DFT results

## CuLiF5 (C2/c, No. 15)
DFT (r2SCAN) results
distance to the next valence band of its spin: 0.44 eV

## YCo2CmO6 (Pmc2_1, No. 26)
r²SCAN+U results
distance to the next valence band of its spin: 0.08 eV

## CoCaSrN2 (C2/m, No. 12)
DFT (r2SCAN) results
distance to the next valence band of its spin: 0.04 eV

## CaGeVO5 (C2/c, No. 15)
r²SCAN+U results
distance to the next valence band of its spin: 0.00 eV

## MoW2RbO8 (P-3m1, No. 164)
r²SCAN+U results
distance to the next valence band of its spin: 0.12 eV

## HgBaCsF6 (Imma, No. 74)
DFT (r2SCAN) results
distance to the next valence band of its spin: 0.01 eV

## NbCo3Ba4O12 (P1, No. 1)
r²SCAN+U results
distance to the next valence band of its spin: 0.05 eV

## C12H24CuN10O8 (P-1, No. 2)
r²SCAN+rVV10 results
distance to the next valence band of its spin: 0.65 eV
distance to the valence top of the other spin: 0.15 eV

## Mo2FeCsO8 (P-3m1, No. 164)
r²SCAN+U results
distance to the next valence band of its spin: 0.01 eV

## rocksalt MnS
DFT (r2SCAN) results
distance to the next valence band of its spin: 0.00 eV

## AmBe2K2F8 (R-3m, No. 166)
DFT (r2SCAN) results
distance to the next valence band of its spin: 0.00 eV

## MoCs3F7 (P4/mbm, No. 127)
r²SCAN+U results
distance to the next valence band of its spin: 0.00 eV
distance to the valence top of the other spin: 0.86 eV